Calculations on an ordered monolayer of the amine C12H27N (R-NH2 → RNH2*, R = dodecyl) on bare monoclinic ZrO2(-111) substrate with BEEF-vdW on rev-vdW-DF2 geometries (remark: this kind of calculation missed its lab check) yield a most favorable packing density by energy per molecule (2.25 or 4.51) of 2.25 molecules/nm².